gas-phase dissociative ionization e⁻ + PtCl2(tmeda) → PtCl(tmeda) + Cl⁺ + 2 e⁻, tmeda: tetramethylethylenediamine | PBE0-D3(BJ)//ωB97X-D3(BJ) (remark: not checked against measurements) | 0 K thermochemical threshold energy: 17.01 eV
gas-phase dissociative electron attachment e⁻ + CrO2H(NMe2) → CrO2(NMe2) + H⁻ | B2GP-PLYP-D3(BJ)//ωB97X-D3(BJ) (remark: not checked against measurements; the double hybrid and the other functionals disagree; spin-contaminated) | 0 K thermochemical threshold energy: 3.55 eV
gas-phase dissociative electron attachment e⁻ + Ta(CH2SiMe3)Cl4 → TaCl4 + CH2SiMe3⁻ | PBE0-D3(BJ)//ωB97X-D3(BJ) (remark: not checked against measurements) | 0 K thermochemical threshold energy: 1.87 eV
gas-phase EI fragmentation pathway NbFCl$_4$ + e⁻ → NbFCl$_3$ + Cl⁺ + 2e⁻ | CCSD(T)//ωB97X-D3(BJ) (remark: not checked against measurements; some of this molecule's thresholds have a large triples correction) | 0 K thermochemical threshold energy: 15.97 eV
gas-phase dissociative electron attachment e⁻ + AsH(NEt2)2 → AsH(NEt2) + NEt2⁻ | r²SCAN-D4//ωB97X-D3(BJ) (remark: not checked against measurements) | 0 K thermochemical threshold energy: 1.31 eV
gas-phase dissociative electron attachment e⁻ + AlMe2(OPh) → AlMe(OPh) + CH3⁻ | CCSD(T)//ωB97X-D3(BJ) (remark: not checked against measurements) | 0 K thermochemical threshold energy: 3.51 eV
gas-phase dissociative ionization e⁻ + TaCl4(NHMe) → TaCl4⁺ + NHMe + 2 e⁻ | CCSD(T)//ωB97X-D3(BJ) (remark: not checked against measurements) | 0 K thermochemical threshold energy: 10.66 eV
gas-phase dissociative ionization e⁻ + Cr(CO)5(NCMe) → Cr(CO)5 + MeCN⁺ + 2 e⁻, NCMe: acetonitrile | ωB97M-V//ωB97X-D3(BJ) (remark: not checked against measurements) | 0 K thermochemical threshold energy: 13.07 eV
gas-phase dissociative ionization e⁻ + ScCl2(OSiMe3) → ScCl(OSiMe3) + Cl⁺ + 2 e⁻ | PBE0-D3(BJ)//ωB97X-D3(BJ) (remark: not checked against measurements) | 0 K thermochemical threshold energy: 18.19 eV
gas-phase dissociative ionization e⁻ + Ni(OH)(iPr-amd) → Ni(OH)⁺ + iPr-amd + 2 e⁻, iPr-amd: N,N'-diisopropylacetamidinato | B2GP-PLYP-D3(BJ)//ωB97X-D3(BJ) (remark: not checked against measurements) | 0 K thermochemical threshold energy: 12.37 eV
the gas-phase dissociative electron attachment e⁻ + La(NH2)(NMe2)2 → La(NH2)(NMe2) + NMe2⁻ | PBE0-D3(BJ)//ωB97X-D3(BJ) (remark: not checked against measurements) | 0 K thermochemical threshold energy: 2.93 eV
gas-phase ion-pair formation e⁻ + ScEt2(NH2) → ScEt2⁺ (rearranged) + NH2⁻ + e⁻ | ωB97M-V//ωB97X-D3(BJ) (remark: not checked against measurements) | 0 K thermochemical threshold energy: 9.04 eV
gas-phase dissociative ionization e⁻ + Te(NH2)(NHtBu) → Te(NHtBu)⁺ + NH2 + 2 e⁻ | ωB97M-V//ωB97X-D3(BJ) (remark: not checked against measurements; a ground state's spin is unsure; spin-contaminated) | 0 K thermochemical threshold energy: 9.76 eV
gas-phase dissociative ionization e⁻ + Co(NMe2)2 → Co(NMe2) + NMe2⁺ (rearranged) + 2 e⁻ | ωB97M-V//ωB97X-D3(BJ) (remark: not checked against measurements; a ground state's spin is unsure; spin-contaminated) | 0 K thermochemical threshold energy: 8.61 eV
gas-phase ion-pair formation e⁻ + GaCp3 → GaCp2⁺ + Cp⁻ + e⁻ | ωB97M-V//ωB97X-D3(BJ) (remark: not checked against measurements) | 0 K thermochemical threshold energy: 6.43 eV
gas-phase dissociative ionization e⁻ + CoCp(C2Me2)(CO) → CoCp(C2Me2) + CO⁺ + 2 e⁻, C2Me2: 2-butyne | r²SCAN-D4//ωB97X-D3(BJ) (remark: not checked against measurements; the double hybrid and the other functionals disagree; a ground state's spin is unsure) | 0 K thermochemical threshold energy: 15.27 eV